At the PBEsol level, AuCoCu4 (Pmmm) shows a net magnetic moment of 0.26 μB/atom.

At the HSE06 level, AsGaInP (Pmm2) (+1.6% biaxial strain in the (001) plane) shows a computed band gap of 1.06 eV.

At the PBEsol level, PtGeTe (Pca21) shows a formation energy of -0.50 eV/atom.

According to LAK, CoPd3 (P63/mmc) has a net magnetic moment of 0.78 μB/atom. As measured, CoPd3 (phase not stated) has a saturation moment per atom of 0.84 μB.

According to HSE06, BaLi4Sr2 (Immm) (remark: doubtful: it relaxed to a cell whose proportions differ from the given one's by over 8%) has a formation energy of 0.03 eV/atom.

At the PBEsol level, B20 chromium monogermanide (P213) shows a lattice constant a of 4.700 Å, a density of 7.971 g/cm³, a mean distance to the nearest neighbour of 2.379 Å, a shortest distance from Ge to its first shell of neighbours of 2.379 Å and a longest distance from Ge to its first shell of neighbours of 2.905 Å. As measured, CrGe (P213) has a = 4.78 Å (FeSi type).

According to r2SCAN, In2N7Sc5 (C2/m) (C2/m order with 33% unlike pairs) has a computed smallest direct gap of 1.312 eV.

According to r2SCAN, C2Ge2TaTi3 (Pmm2) (+0.8% uniaxial strain along [001]) has a lattice constant a of 3.044 Å, a lattice constant b of 5.748 Å, a lattice constant c of 6.567 Å, a density of 7.138 g/cm³, a mean distance to the nearest neighbour of 2.314 Å and a shortest distance from Ta to its first shell of neighbours of 2.231 Å.

At the PBEsol level, GdNaS2 (R-3m) shows a largest spin moment on one atom of 6.775 μB.

At the LDA+SOC level, Al2GaN3 (Imm2) (remark: doubtful) shows a hole mass (harmonic mean over directions) of 0.588 m_e.

According to r2SCAN, BaP2SrZn (Cmc21) has a formation energy of -1.11 eV/atom.

According to HSE06, CsLiTe2Zn (I-4m2) has a computed band gap of 2.53 eV.

At the PET-OMAD-S (machine-learned potential) level, Hg2PbS4Zn (R3m) (remark: without LO-TO splitting) shows a highest zone-center phonon frequency of 307 cm-1.

According to PBEsol, FeRhPd2 (P4/mmm) (spins parallel) has a net magnetic moment of 1.06 μB/atom.

According to HSE06, Mo2Se8SnZr (P2/m) (at 2 GPa) has a density of states within about 0.4 eV of the Fermi level of 0.203 states/eV per atom.

According to B3LYP, Pb5S3SnTe3 (P3m1) (+1.2% uniaxial strain along [0001]) has a computed band gap of 1.14 eV.

At the HSE06 level, tin monosulfide (I4/mmm) (remark: doubtful: it includes the strain energy of another functional's geometry) shows a formation energy of -0.35 eV/atom. Experiment gives SnS (Pnma) a formation enthalpy of -100 kJ/mol (298 K).

According to PET-OMat-S (machine-learned potential), Ba2LaNbO6 (C2/m) (+1.5% shear strain between [010] and [100]) has an energy relative to the unstrained cell of 0.348 meV/atom and a shear stress of 0.454 GPa.

At the PBEsol level, Al3Bi2P (P4/mmm) (remark: without LO-TO splitting) shows a highest zone-center phonon frequency of 294 cm-1.

According to HSE03, Ni3AuIn5Sn3 (Cm) has a density of states within about 0.4 eV of the Fermi level of 0.315 states/eV per atom.

According to HSE06, GeI2 (P63mc) has a mean electron effective mass of 0.30 m_e.

According to evGW0@r2SCAN, Cl6In2RbY (R3) has a computed band gap of 6.18 eV.

According to r2SCAN, O4Te3U4 (I4/mmm) (+4.5% uniaxial strain along [001], other dimensions held) (remark: doubtful) has a density of states within about 0.4 eV of the Fermi level of 0.917 states/eV per atom and a spin polarisation near the Fermi level of 99.48 %.

At the r2SCAN level, Lu3CuO6 (P-1) (+1.5% uniaxial strain along [010]) shows an energy relative to the unstrained cell of 2.348 meV/atom and a uniaxial stress, positive in tension of 4.458 GPa.